Simulation summary

Compound; System; Method; Remark; Result
Si0.5Ge0.5(100), with OH on each dimer's Si and H on its Ge, on alternate sides of the row; reaction Ge-H* + MoOCl4 → Ge-MoOCl3* + HCl, 1.22 nm² cell, gas at 10 Pa; transition-state theory on optB88-vdW//r2SCAN+rVV10; "r2SCAN+rVV10 missed its lab check on sticking probabilities; an electron probably moves on adsorption; one random arrangement of the alloy; with estimated vibrations"; log10 of the forward rate constant from the adsorbed state (s⁻¹) at 250 °C 3.7
a-InGaZnO4 with an OH site density of 6.9 sites/nm²; "reaction Hf(MeCp)2Me(OMe) → Hf(MeCp)2(OMe)* + Me* (with one of the surface's OH pulled off it and onto the Hf in the product's settled form, so that the unit has no bond to the surface; Hf(MeCp)2Me(OMe) = methoxo(methyl)bis(methylcyclopentadienyl)hafnium), 1.16 nm² supercell"; ωB97M-V//r2SCAN+rVV10; "not checked against measurements; a product has no bond to the surface, and might desorb; one patch of a glass that a learned potential made; the slab has a lower form"; reaction energy from the separated reactants to the adsorbed products, with the surface annealed -2.46 eV
clean (111) surface of copper; "reaction C6H5S* + H2 → PhSH + H* at a full inhibitor layer of benzenethiol (bound by PhSH → C6H5S* + ½ H2; 5.4 per nm²), 1.48 nm² slab cell, gas phase at 10 Pa"; transition-state theory on rev-vdW-DF2//r2SCAN+rVV10; "r2SCAN+rVV10 missed its lab check on layers' densities and losses; may be too slow, as its settled product isn't used"; "−k_B d ln k_des/d(1/T) of the gaseous product at 250 °C 0.59 eV; log10 k in s⁻¹ for the product desorption step at 250 °C 11.8"
α-cristobalite SiO2(101) surface with 4.9 NH2 groups per nm²; reaction N-H* + MoOCl4 → N-MoOCl3* + HCl, 1.63 nm² slab cell, gas phase at 10 Pa; transition-state theory on rev-vdW-DF2//r2SCAN+rVV10; "this method missed its lab check on sticking probabilities; the adsorbed by-product has given its proton to another atom; the slab has a lower form; the surface is metastable, as it has a lower form"; log10(k_rev/s⁻¹) at 250 °C 5.0
clean (0001) surface of cobalt; "reaction HfCl4 → HfCl3* + Cl* at a full inhibitor layer of trimethoxy(propyl)silane (bound by Si(nPr)(OMe)3 → SiC6H15O3* + ½ H2; 1.4 per nm²), less one molecule per cell,, 1.47 nm² slab cell, gas phase at 10 Pa"; transition-state theory on optB88-vdW//r2SCAN+rVV10; "not checked against measurements; from a constrained structure, not a true saddle; with estimated vibrations"; log10 of the forward rate constant from the adsorbed state (s⁻¹) at 250 °C 11.1
pristine cubic TaN(100), distorted; "reaction Ta(NMe2)5 → Ta(NMe2)4* + NMe2* (Ta(NMe2)5 = pentakis(dimethylamido)tantalum) at a full inhibitor layer of bis(dimethylamino)dimethylsilane (bound by SiMe2(NMe2)2 → SiC4H12N* + C2H6N*; 1.3 per nm²), less one molecule per cell,, 1.54 nm² supercell"; r2SCAN+rVV10; "not checked against measurements; from a constrained structure, not a true saddle; its electronic state is in doubt; the ideal slab's distortion is peculiar to this cell"; "transition-state level, with the zero of energy at the separated reactants -2.16 eV; ΔE_TS, inhibited minus uninhibited surface, each at its best site 0.57 eV"
hydroxylated rutile SnO2(110), with 4.7 terminal OH and 4.7 bridging OH per nm²; "reaction O-[C3H9Si]* + Hf(NMe2)4 → O-Hf(NMe2)3* + [C3H9Si]NMe2 (Hf(NMe2)4 = tetrakis(dimethylamido)hafnium) at a full inhibitor layer of (dimethylamino)trimethylsilane (bound by SiMe3(NMe2) + H* → SiC3H9* + C2H7N; 2.3 per nm²), less one molecule per cell,, 1.29 nm² slab cell, gas phase at 10 Pa"; transition-state theory on optB88-vdW//r2SCAN+rVV10; "not checked against measurements; from a constrained structure, not a true saddle; other bonds change too; sensitive to the slab's thickness; with estimated vibrations"; log10 of the forward rate constant from the adsorbed state (s⁻¹) at 250 °C -19.5
clean (10-10) surface of ruthenium; "reaction HfCl4 → HfCl3* + Cl* at a full inhibitor layer of aniline (bound by aniline → C6H6N* + ½ H2; 3.3 per nm²), less one molecule per cell,, 0.92 nm² supercell"; r2SCAN+rVV10; r2SCAN+rVV10's magnetism here may be an artefact; "d(Hf–Cl) of the reacting pair at the TS 3.55 angstrom; d(Hf–Ru) of the reacting pair at the TS 4.28 angstrom; d(Cl–Ru) of the reacting pair at the TS 2.60 angstrom"